Crystal  Space group  Case  Functional  Reduction limit against Na [V]  Capacity for Na of the first step of reduction [mAh/g]  Oxidation limit against Na [V]  Capacity for Na of the first step of oxidation [mAh/g]
CdNa2O2  P21/c, #14  metal: Na  r²SCAN  0.80  141  1.78  70
NbMgNa3O5  C2/m, #12  metal: Na  r²SCAN  0.00  0  2.90  201